Computed values

compound & symmetry & system & theory & remark & result \\
\hline
tetragonal ordered Mg0.25Zn0.75Se & I-42m & Se_i defect & r²SCAN with HSE06 band edges & - & unpaired electrons (charge +2) 0.00; unpaired electrons (charge +1) 1; unpaired electrons (charge 0) 0.00 \\
cubic AlPt3 & Pm-3m & (110)-oriented surface, terminated by half a layer of Pt over PtAl & r²SCAN & - & surface energy 2.0 J/m² \\
diamond (C) & - & Be_C–Be_C center & HSE06 & - & transition level above valence band (+1/0) 0.19 eV; transition level below conduction band (+1/0) 5.12 eV; transition level above valence band (0/-1) 1.22 eV; transition level below conduction band (0/-1) 4.09 eV; transition level above valence band (-1/-2) 1.72 eV; transition level below conduction band (-1/-2) 3.59 eV \\
Ti0.767Hf0.233S3 & P21/m & random mixed crystal & HSE06 & - & theoretical band gap with spin-orbit coupling 1.26 eV; theoretical least direct gap 1.28 eV; theoretical gap bowing 0.21 eV \\
HfCoSi & Pnma & (001) surface, ending in Co over Si & r²SCAN & - & work function 4.5 eV \\
B2 CoZr & - & (100)-oriented surface, terminated by Co over Zr & r²SCAN & - & work function 4.3 eV \\
monoclinic Cr2Te4O11 & P21/c & (001)-oriented surface, terminated by O over O and Te, from the bulk band edges & r²SCAN+U & - & ionization potential 6.1 eV \\
hexagonal Zn4AuZr & P6/mmm & (10-12)-oriented surface, terminated by 2 Zn over ZrAu & r²SCAN & - & work function 4.4 eV \\
2H-WSe2 & - & Ag_W defect, at the chemical potential limit most favorable to the defect & r²SCAN+rVV10 with HSE06 band edges & further charges may be stable & formation energy with Fermi level at valence band top (charge +2) 3.88 eV; formation energy with Fermi level at valence band top (charge +1) 3.57 eV; formation energy with Fermi level at valence band top (charge 0) 3.75 eV; formation energy with Fermi level at valence band top (charge -1) 4.44 eV; formation energy with Fermi level at valence band top (charge -2) 5.58 eV; formation energy with Fermi level at valence band top (charge -3) 7.21 eV \\
tetragonal Ag3RuSc2 & P4/mmm & (001)-oriented surface, terminated by half a layer of Ag over Ag and Sc & r²SCAN & - & work function 3.9 eV \\
cubic FeMoV2 & Fm-3m & (111)-oriented surface, terminated by Mo over V and, on the other side, terminated by V over Fe & r²SCAN & - & mean surface energy 3.02 J/m²; mean tensile surface stress averaged over directions 1.7 N/m \\
monoclinic TaFeTe3 & P21/m & - & r²SCAN+rVV10 & - & layer thickness between outermost nuclei 4.56 Å; layer spacing in the crystal 6.96 Å; shortest contact between layers 3.82 Å \\
Zn0.5Pd0.5Cu & Pm-3m & random mixed crystal & r²SCAN & The cell didn't keep the structure that is given, since its atoms lie 0.38 Å (rms) from their sites and it was strained by 12%, so its values are those of a distorted form & mixing energy -72.1 meV/atom; interaction parameter -0.577 eV per shared site; density 9.66 g/cm³; volume above Vegard's law 2.1 % \\
Sc2Pd2In & P4/mbm & (110) surface, ending in half a plane of In over Sc & r²SCAN & - & tensile surface stress averaged over directions 1.2 N/m \\
cubic W7Ta & Im-3m & isolated La solute atom & r²SCAN & it replaces Ta; with a chemical potential of -0.45 eV for the replaced atom & heat of solution from its element 4.54 eV \\
quartz-type GaPO4 & - & N_O defect, 6c position, (x, y, z) = (0.13, 0.73, 0.8) & HSE06 & - & transition level above valence band (+1/0) 1.37 eV; transition level below conduction band (+1/0) 5.31 eV; transition level above valence band (0/-1) 3.30 eV; transition level below conduction band (0/-1) 3.38 eV \\
4H-SiC & - & O_i–N_i center & r²SCAN & N_i–O_i can rearrange into a lower defect; the host may rearrange around N_i–O_i(+1); N_i can rearrange into a lower defect & binding energy (positive if they attract) (N_i(+1) + O_i(0) → N_i–O_i(+1)) 1.94 eV \\
Ba2ZnMoO6 & Fm-3m & Nb on Mo's site & HSE06 & - & transition level above valence band (+1/-1) 0.77 eV; transition level below conduction band (+1/-1) 2.85 eV \\
type-II clathrate Ge & Fd-3m & (100)-oriented surface, terminated by 2 Ge over 4 Ge & r²SCAN & - & outer atoms move out from slab middle (Ge) -0.54 Å \\
trigonal Zn7CaO8 & P3m1 & neutral v_O defect, 3d site (0.82, 0.18, 0.87), under O-rich conditions & r²SCAN & - & unrelaxed formation energy 4.66 eV; change of net moment 0.0 μB \\
cubic Ti8CN7 & Fm-3m & (311)-oriented surface, terminated by half a layer of Ti over CN3 & r²SCAN & - & work function 2.5 eV \\
fluorite CaF2 & - & O_F–O_F center & PBE0 & - & binding energy (positive if they attract) (O_F(0) + O_F(0) → O_F–O_F(0)) 1.59 eV; binding energy (positive if they attract) (O_F(-1) + O_F(-1) → O_F–O_F(-2)) -0.68 eV \\
monoclinic ReTl2KBr8 & P2/m & - & r²SCAN+rVV10 & - & nearest neighbours (Re–Br) 2.47 Å; nearest neighbours (Tl–Br) 3.00 Å; nearest neighbours (K–Br) 3.32 Å \\
monoclinic ordered NiGe0.25Si0.75 & P21/m & (100)-oriented surface, terminated by half a layer of GeSi over 4 Ni & r²SCAN & - & work function 4.8 eV \\